Zn2Lu2AlGaSe2Te6 (space group P1) was studied in HSE12 (remark: doubtful: it includes the strain energy of another functional's geometry), where its energy of mixing from ZnLuAlSeTe3 and ZnLuGaSeTe3 in the P1 structure equals -0.005 meV/atom.